Calculated properties

Within LDA (VWN), PdAl [R-3m] is found to have a density of states within about 0.4 eV of the Fermi level of 0.325 states/eV per atom. Within r²SCAN, Ti4S2Se5Te [P3m1] is found to have a density of states within about 0.4 eV of the Fermi level of 0.353 states/eV per atom. ZrAuAl [Cmcm] was studied in optB88-vdW, where its density of states within about 0.4 eV of the Fermi level equals 0.730 states/eV per atom. Sr3CuAg2As3 [R32] was studied in HSE06, where its density of states within about 0.4 eV of the Fermi level equals 0.091 states/eV per atom, its shear modulus (Hill average) equals 32.79 GPa, its Young's modulus (Hill average) equals 81.97 GPa, its highest zone-centre vibration of the computed cell equals 212.4 cm⁻¹, its energy of mixing from SrCuAs and SrAgAs in the P-6m2 structure equals -1.080 meV/atom and its Poisson's ratio (Hill average) equals 0.250.